Calculated properties

1. dibarium titanate (space group Cmcm): HSE06 hybrid DFT calculated band gap 3.63 eV